Simulation summary

At the WC level, RbRhO2 in R-3m (remark: doubtful: it includes the strain energy of another functional's geometry) shows a formation enthalpy of -1.04 eV/atom.

According to PBEsol0, BiSbSeTe2 in P2/m (remark: doubtful: it includes the strain energy of another functional's geometry) has an energy relative to the composition-weighted average of Sb2SeTe2 and Bi2SeTe2 in their R-3m forms of 1.675 meV atom⁻¹.

At the PET-MAD-S 1.6+D3(BJ) (machine-learned potential) level, ordered HfS1.5Se0.5 in Pm shows a lowest zone-centre optic mode frequency (negative when imaginary) of 61.07 cm-1.

According to HSE06+D3(BJ), AuF2 in Cmce has an average DOS within approximately ±0.2 eV of the Fermi level of 0.277 states/eV per atom.

At the r2SCAN level, ordered Ga0.5Al0.5As0.5Sb0.5 in Pmm2 (-1.6% biaxial strain in the (001) plane) shows a volume per atom of 25.5 A^3/atom.

According to PET-OMAD-S (machine-learned potential), CuCdGaS3 in Cm (+1.5% biaxial strain in the (001) plane) has a strain energy Es of 2.491 meV atom⁻¹ and a ⟨σ∥⟩ (tension positive) of 1.311 GPa.

At the v2-sregTM level, HgMg5S4Te2 in R3 shows a CBM effective mass of 0.27 m0.

At the r²SCAN+D3(BJ) level, AgZn2AlSe4 in I-42m shows a harmonic average of the effective mass of holes over crystal directions of 0.401 m0.